DFT results

[a mean-field microkinetic model on rev-vdW-DF2 (worse than guessing on published processes)] thermal ALD of Rh on the Rh(111) surface from alternating pulses of [RhCl(PF3)2]2 and O2, doses: 10 Pa for 2 s then 100 Pa for 10 s, with 5 s purges (remark: this model missed its lab check; no growth of Rh; that may be false, as this functional puts deposition too far uphill): net number of Rh atoms deposited per unit area per cycle at 100 °C = 0.00 atoms/nm²